DFT results

crystal	symmetry	system	functional	result
barium lithium silicide BaLiSi	No. 194	cell parameters taken from BaZnSi	GGA-PBEsol	mean distance to the nearest neighbour 2.812 Å; mean distance from the Li site to its 3 nearest neighbours 2.483 Å
LuAu2	Cmmm	on the lattice of UAu2	GGA-PBEsol	mean distance to the nearest neighbour 2.823 Å; mean distance from the Lu site to its 14 nearest neighbours 3.105 Å